Computed values

| crystal | system | method | remark | WF of the uncoated surface [eV] |
|---|---|---|---|---|
| clean Mo(110) | ordered monolayer of the carboxylic acid C3H6O2 (R-COOH → RCOO* + ½ H2, R = ethyl), areal density 4.09 nm⁻², 2-molecule supercell | rev-vdW-DF2 | not checked against measurements | 4.85 |
| clean Ta(110) | ordered monolayer of the phosphonic acid C8H19O3P (R-PO(OH)2 → RPO3H* + ½ H2, R = octyl), areal density 4.35 nm⁻², 1-molecule supercell | optB88-vdW on rev-vdW-DF2 geometries | not checked against measurements; noisy by about 0.05 eV | 4.99 |
| clean W(110) | ordered monolayer of the amine C18H39N (R-NH2 → RNH2*, R = octadecyl), areal density 4.04 nm⁻², 2-molecule supercell | optB88-vdW on rev-vdW-DF2 geometries | not checked against measurements; noisy by about 0.05 eV | 5.07 |
| clean Cu(111) | ordered monolayer of the sulfonic acid C18H38O3S (R-SO3H → RSO3* + ½ H2, R = octadecyl), areal density 5.21 nm⁻², 2-molecule supercell | optB88-vdW on rev-vdW-DF2 geometries | not checked against measurements; noisy by about 0.05 eV | 5.10 |
| clean Co(0001) | ordered monolayer of the carboxylic acid C3H6O2 (R-COOH → RCOO* + ½ H2, R = ethyl), areal density 3.81 nm⁻², 1-molecule supercell | optB88-vdW on rev-vdW-DF2 geometries | not checked against measurements; noisy by about 0.05 eV | 5.23 |
| clean Au(111) | ordered monolayer of the thiol C10H5F17S (R-SH → RS* + ½ H2, R = 1H,1H,2H,2H-perfluorodecyl), areal density 2.29 nm⁻², 1-molecule supercell | rev-vdW-DF2 | not checked against measurements; without the herringbone reconstruction | 5.48 |
| clean Ir(111) | ordered monolayer of the phosphonic acid C12H27O3P (R-PO(OH)2 → RPO3H* + ½ H2, R = dodecyl), areal density 3.93 nm⁻², 1-molecule supercell | BEEF-vdW on rev-vdW-DF2 geometries | not checked against measurements | 5.71 |
| clean Ag(111) | ordered monolayer of the thiol C12H10S (R-SH → RS* + ½ H2, R = biphenyl-4-yl), areal density 3.97 nm⁻², 2-molecule supercell | BEEF-vdW on rev-vdW-DF2 geometries | not checked against measurements | 4.67 |
| bare Ru(0001) | ordered monolayer of the thiol C11H22S (R-SH → RS* + ½ H2, R = undec-10-enyl), 5.29 molecules per nm², 1 per cell | optB88-vdW on rev-vdW-DF2 geometries | not checked against measurements; noisy by about 0.05 eV | 5.31 |
| clean TiN(100) surface | ordered monolayer of the thiol C18H38S (R-SH → RS* + ½ H2, R = octadecyl), areal density 3.2 nm⁻², 2-molecule supercell | optB88-vdW on rev-vdW-DF2 geometries | not checked against measurements; noisy by about 0.05 eV | 3.20 |